compound  space group  case  method  remark  result
HgCdSe2  P-4m2  -  r2SCAN+rVV10  -  density 6.81 g/cm³; formation energy ΔE_cp relative to the most competing phases 17 meV atom⁻¹; cohesive energy E_c 2.34 eV atom⁻¹
beryllium molybdate  No. 215  -  r²SCAN  -  volume 10.3 Å³/atom
Y2ZrIr  No. 62  -  r²SCAN  -  formation enthalpy -0.53 eV atom⁻¹
LaSc3C3  No. 161  -  HSEsol  -  calculated bandgap 0.96 eV
Y2Bi12O14(TeO3)4Te2S  Fmm2  (100) surface  r2SCAN+rVV10  -  VBM depth below vacuum 3.86 eV
RbCuS4  No. 15  -  r²SCAN  -  volume 25.3 Å³/atom
La3CrS6  No. 58  -  r²SCAN  -  formation enthalpy -2.14 eV atom⁻¹
niobium(III) oxide  No. 15  -  Meep, on r2SCAN  -  dense-line contrast of the mask 99.9 %; mask ΔBF between two pitches 15.7 nm
Nb4CAs3  No. 194  spin-orbit: if heavy  anisotropic Eliashberg theory in r2SCAN  -  anisotropic Eliashberg Tc with the r2SCAN functional (incl. SOC correction, if any) 0.0 K
MgSn2O5  No. 63  -  HSE  -  total magnetic moment per atom 0.00 μB per atom
TaWNi2B2  No. 31  -  r²SCAN  -  volume 10.5 Å³/atom
GeSb2  No. 164  -  r2SCAN+rVV10  -  a-axis plasma energy ħω_p 6.69 eV; ω_p (E ∥ b) 6.69 eV; plasma energy along the c direction 5.77 eV; plasma frequency maximized over polarization directions 6.69 eV
HgCdZn  No. 69  -  r2SCAN+rVV10  -  a-axis plasma energy ħω_p 7.58 eV; ω_p (E ∥ b) 8.46 eV; plasma energy along the c direction 6.90 eV; plasma frequency maximized over polarization directions 8.46 eV
nitrogen trifluoride (110)  No. 198  -  r2SCAN+rVV10  -  VBM depth below vacuum 8.78 eV
Li5Ni4GaTi2O12 (11-2)  No. 5  -  r²SCAN  -  surface formation energy 1.24 J m⁻²
ZrTi4Sn3O16 (010)  No. 7  -  r²SCAN  -  surface formation energy 1.13 J m⁻²
Sn2GeRuS4  No. 1  -  r²SCAN  -  total magnetic moment per atom 0.00 μB per atom
MgFe2As2 (102)  No. 115  -  r²SCAN  may be polar  surface formation energy 0.71 J m⁻²
BeAl2Si3O10  No. 2  -  r²SCAN  -  total magnetic moment per atom 0.00 μB per atom
Sr15LaBi12Br4  Im-3m  -  DFT-LDA  -  formation enthalpy -1.11 eV atom⁻¹
Mg3H4O  P3m1  (01-14) surface  r²SCAN  -  surface formation energy 0.50 J m⁻²
magnesium diboride  No. 141  -  r²SCAN  -  total magnetic moment per atom 0.00 μB per atom
MnSn2  I4/mcm  -  r²SCAN  -  density 7.68 g/cm³; formation energy ΔE_cp relative to the most competing phases 49 meV atom⁻¹; cohesive energy E_c 3.23 eV atom⁻¹; DOS at E_F 0.36 per eV per atom
K3Ni2O4  Cmcm  -  r2SCAN+U  the magnetic order is undecided  total magnetic moment per atom 0.11 μB per atom